| Formula | Space group | Case | expt. | Functional | Remark | Result |
|---|---|---|---|---|---|---|
| orthorhombic Ag8CuNi | Cmmm, orthorhombic | +1.5% biaxial strain in the (001) plane | - | DFT (PBEsol) | without LO-TO splitting | highest zone-center phonon 207 cm⁻¹ |
| Mg3V2O8 | Cmce | +0.5% biaxial strain in the (001) plane | unstrained Mg3V2O8 (Cmce): optical gap 3.85 eV (fundamental absorption boundary, optical absorption) | DD-RSH-CAM | - | calculated band gap 6.96 eV |
| orthorhombic HfVN2 | Pmmn, orthorhombic | - | - | HSE06 hybrid DFT | not the ground state; doubtful | calculated band gap 0.00 eV |
| Zr3Pt | Pm-3n | - | - | EAM (force field) | without LO-TO splitting | highest zone-center phonon 295 cm⁻¹ |
| GdSnC | P4/nmm | - | - | r2SCAN meta-GGA | - | formation energy 0.28 eV per atom |
| BaHOBr | P63mc | - | - | optB88-vdW | - | volume 23.7 Å³ per atom |
| hexagonal TaRh3 | P63/mmc, hexagonal | on the lattice of WRh3 | - | r2SCAN+rVV10 | - | calculated band gap 0.00 eV |
| rhombohedral SrAl2P2 | R-3m, rhombohedral | - | - | PET-OMat-S (machine-learned potential) | - | bulk modulus 64 GPa |